{"formula": "an O vacancy holding one H in amorphous In-Ga-Zn oxide (In:Ga:Zn = 1:1:2)", "case": "mean over 3 sites with 1 Ga + 2 Zn around the site", "xc": "hybrid DFT (HSE06)", "remark": "a learned potential made the glass; not checked against measurements; leaves out levels buried in the valence band; some of its traps are shallow in r2SCAN, and may ionise in a larger cell", "occupied Kohn–Sham defect level relative to the CBM, q = -1 [eV]": -0.71}
{"formula": "O vacancy in amorphous In–Ga–Zn–O with a cation ratio In:Ga:Zn of 1:3:2", "case": "average of 3 sites, O surrounded by 2 Ga + 1 Zn", "xc": "hybrid DFT (HSE06)", "remark": "a learned potential made the glass; probably too shallow; leaves out levels buried in the valence band", "occupied Kohn–Sham defect level relative to the CBM, q = 0 [eV]": -2.32}
{"formula": "an O vacancy holding one H in amorphous InGaZnO4 (cooled at 270 K/ps)", "case": "mean over 3 sites with 2 In + 2 Zn around the site", "xc": "hybrid DFT (HSE06)", "remark": "a learned potential made the glass; not checked against measurements; leaves out levels buried in the valence band; some of its traps are shallow in r2SCAN, and may ionise in a larger cell", "occupied Kohn–Sham defect level relative to the CBM, q = -1 [eV]": -1.26}
{"formula": "interstitial H in a non-crystalline In-Ga-Zn mixed oxide (In:Ga:Zn = 3:2:1 by moles of metal)", "case": "site average", "xc": "DFT (r2SCAN)", "remark": "a learned potential made the glass; not checked against measurements; leaves out levels buried in the valence band, so may be too shallow; some of its traps are shallow in r2SCAN, and may ionise in a larger cell", "filled Kohn-Sham defect level relative to the conduction band minimum (charge -1, as a hydroxyl beside two trapped electrons) [eV]": -0.19}
{"formula": "O vacancy in amorphous In–Ga–Zn–O with a cation ratio In:Ga:Zn of 5:1:3", "case": "site average", "xc": "HISS", "remark": "a learned potential made the glass; leaves out levels buried in the valence band, so may be too shallow; some of its traps are shallow in r2SCAN, and may ionise in a larger cell", "occupied Kohn–Sham defect level relative to the CBM, q = 0 [eV]": -1.45}
{"formula": "substitutional hydrogen on an oxygen site, H_O, in amorphous indium gallium zinc oxide (In:Ga:Zn = 1:4:1)", "case": "site average", "xc": "DFT (r2SCAN)", "remark": "a learned potential made the glass; not checked against measurements; leaves out levels buried in the valence band, so may be too shallow; some of its traps are shallow in r2SCAN, and may ionise in a larger cell", "occupied Kohn–Sham defect level relative to the CBM, q = -1 [eV]": -0.57}
{"formula": "oxygen vacancy (V_O) in amorphous indium gallium oxide with In:Ga = 2:1", "case": "site average", "xc": "DFT (r2SCAN)", "remark": "a learned potential made the glass; probably too shallow; leaves out levels buried in the valence band, so may be too shallow; some of its traps are shallow in r2SCAN, and may ionise in a larger cell", "occupied Kohn–Sham defect level relative to the CBM, q = 0 [eV]": -0.50}
{"formula": "interstitial H in a non-crystalline In-Ga-Zn mixed oxide (In:Ga:Zn = 5:1:6 by moles of metal)", "case": "site average", "xc": "HISS", "remark": "a learned potential made the glass; not checked against measurements; leaves out levels buried in the valence band, so may be too shallow; some of its traps are shallow in r2SCAN, and may ionise in a larger cell", "filled Kohn-Sham defect level relative to the conduction band minimum (charge -1, as a hydroxyl beside two trapped electrons) [eV]": -1.17}